Simulation summary

r2SCAN+rVV10 gives Ru4 cluster adsorbed on clean TiC(100) (remark: this method missed its lab check; reactions weren't searched for, so a lower one may exist) an energy difference E(surface bonds broken) − E(lowest intact form) of 1.93 eV.
r2SCAN+rVV10 gives a 4-atom Al cluster on α-cristobalite SiO2(101) with 4.9 single silanols per nm² (remark: this method missed its lab check; reactions weren't searched for, so a lower one may exist) an energy difference E(surface bonds broken) − E(lowest intact form) of -0.42 eV.
r2SCAN+rVV10 predicts that a 3-atom W cluster on CH₃-terminated Si(111), with one CH₃ per top-layer Si atom (remark: this method missed its lab check; reactions weren't searched for, so a lower one may exist) has an energy difference E(surface bonds broken) − E(lowest intact form) of -3.02 eV.
r2SCAN+rVV10 gives a 5-atom Rh cluster on TiN(111), with a full layer of O in the places of the next N, and H on one O in three (remark: an idealized termination; this method missed its lab check; reactions weren't searched for, so a lower one may exist) an energy difference E(surface bonds broken) − E(lowest intact form) of -1.63 eV.
r2SCAN+rVV10 gives Mo_n (n = 4) on O-precovered Ru(0001) (¼ ML O in hcp hollows, 2×2 periodicity) (remark: the slab's magnetism may be an artefact; this method missed its lab check; reactions weren't searched for, so a lower one may exist) an energy difference E(surface bonds broken) − E(lowest intact form) of -5.57 eV.
r2SCAN+rVV10 predicts that Cu3 adsorbed on single-layer 1T-PtSe₂ (remark: this method missed its lab check; reactions weren't searched for, so a lower one may exist) has an energy difference E(surface bonds broken) − E(lowest intact form) of -2.28 eV.
GGA-PBEsol gives a 5-atom cobalt cluster supported on bare β-Mo₂N(001) (remark: the same calculation in r2SCAN+rVV10 missed its lab check; reactions weren't searched for, so a lower one may exist) an energy difference E(surface bonds broken) − E(lowest intact form) of -0.48 eV.
GGA-PBEsol predicts that Pt2 cluster adsorbed on the bare (100) surface of distorted cubic TaN (remark: a soft, vacancy-free slab, unlike the real crystal; the same calculation in r2SCAN+rVV10 missed its lab check; reactions weren't searched for, so a lower one may exist) has an energy difference E(surface bonds broken) − E(lowest intact form) of -0.21 eV.
r2SCAN+rVV10 gives a 6-atom Co cluster on monolayer 1T-HfS2 (remark: this method missed its lab check; reactions weren't searched for, so a lower one may exist) an energy difference E(surface bonds broken) − E(lowest intact form) of -0.64 eV.
r2SCAN+rVV10 gives a 3-atom In cluster on bare NiSi(010), in the setting Pnma, whose b is the shortest axis (remark: the thin slab distorts; the surface is metastable, as it has a lower form; this method missed its lab check; reactions weren't searched for, so a lower one may exist) an energy difference E(surface bonds broken) − E(lowest intact form) of 0.00 eV.
r2SCAN+rVV10 gives a 4-atom Co cluster on Al(111) (remark: this method missed its lab check; reactions weren't searched for, so a lower one may exist) an energy difference E(surface bonds broken) − E(lowest intact form) of -2.80 eV.
r2SCAN+rVV10 predicts that a 4-atom Ta cluster on a free monolayer of MoS2, with one top S in 16 missing (remark: this method missed its lab check; reactions weren't searched for, so a lower one may exist) has an energy difference E(surface bonds broken) − E(lowest intact form) of -3.75 eV.
r2SCAN+rVV10 predicts that Cu5 adsorbed on single-layer 1T-SnS₂ (remark: this method missed its lab check; reactions weren't searched for, so a lower one may exist) has an energy difference E(surface bonds broken) − E(lowest intact form) of -3.02 eV.
r2SCAN+rVV10 predicts that Ir_3 cluster on 1L-MoTe₂ (remark: this method missed its lab check; reactions weren't searched for, so a lower one may exist) has an energy difference E(surface bonds broken) − E(lowest intact form) of -3.82 eV.
r2SCAN+rVV10 gives Ir_6 on clean monoclinic HfO₂(-111) (remark: this method missed its lab check; reactions weren't searched for, so a lower one may exist) an energy difference E(surface bonds broken) − E(lowest intact form) of -0.29 eV.
r2SCAN+rVV10 gives Ti3 cluster adsorbed on clean GaN(10-10) (remark: this method missed its lab check; reactions weren't searched for, so a lower one may exist) an energy difference E(surface bonds broken) − E(lowest intact form) of -0.80 eV.
r2SCAN+rVV10 predicts that Ir4 cluster adsorbed on clean NiAl(110) (remark: this method missed its lab check; reactions weren't searched for, so a lower one may exist) has an energy difference E(surface bonds broken) − E(lowest intact form) of -1.22 eV.
r2SCAN+rVV10 gives W_4 on β-Si₃N₄(10-10) (4.5 NH₂ nm⁻² and 4.5 NH nm⁻²) (remark: this method missed its lab check; reactions weren't searched for, so a lower one may exist) an energy difference E(surface bonds broken) − E(lowest intact form) of -0.94 eV.
r2SCAN+rVV10 gives a supported W2 cluster on the bare (10-10) facet of ZnO in the wurtzite (B4) structure (remark: this method missed its lab check; reactions weren't searched for, so a lower one may exist) an energy difference E(surface bonds broken) − E(lowest intact form) of -2.25 eV.
GGA-PBEsol predicts that Ti_4 supported on bare W₂N(001) with the tetragonal β-Mo₂N structure (remark: the surface is metastable, as it has a lower form; the same calculation in r2SCAN+rVV10 missed its lab check; reactions weren't searched for, so a lower one may exist) has an energy difference E(surface bonds broken) − E(lowest intact form) of -0.82 eV.